[PBE+D3(BJ)] HfTiS2Se2 [P2/m]: a = 5.852 Å, b lattice parameter = 3.537 Å, unit cell dimension c = 6.138 Å, conventional unit cell angle β = 90.79 °
[PBEsol] SnSi5 [Imm2]: a = 3.965 Å, b lattice parameter = 11.89 Å, unit cell dimension c = 5.620 Å, crystallographic density D_x = 3.249 g/cm³, mean nearest-neighbour distance = 2.384 Å, minimum pair distance r_min (H atoms omitted) = 2.349 Å